Simulation summary

Q: What does r2SCAN on r2SCAN+rVV10 geometries give for a (0001)-cut slab of B4 (wurtzite, P63mc) AlN with 7 cationic layers and vacuum on both sides (2 × 2, OH⁻ and H⁺ adsorbed on the positive and negative faces respectively, 3 of each per cell, 1 In for Al per 33 Å² cell in the middle layers) (remark: not checked against measurements)?
A: The solution energy (taking up wurtzite InN and giving off wurtzite AlN) is 0.809 eV per In.

Task: estimate the LDA on r2SCAN+rVV10 geometries result for a free-standing (10-10) film of 6 cation layers cut from wurtzite (P63mc) GaN (2×1 cell, bare, doped with 1 In for Ga per 33 Å² cell, dopants in the second cation layer) (remark: not checked against measurements).
Answer: solution energy (taking up wurtzite InN and giving off wurtzite GaN) 0.155 eV per In and change in E_vac(dopant side) − E_vac(far side) due to doping -0.16 eV